PET-OMat-S (machine-learned potential) predicts that Co3Ni3Sn2 (Pmm2) has a G_Hill of 52.48 GPa, an E_Hill of 141.7 GPa, a Poisson's ratio (Voigt–Reuss–Hill average) of 0.350, a vL (polycrystal) of 4.906 km/s, a S-wave velocity of the polycrystalline material of 2.356 km/s and a Debye temperature from elastic constants of 335.8 K.
GFN1-xTB (tight binding) predicts that AlAsGa2P2 (P3m1) has a B0 of 60 GPa.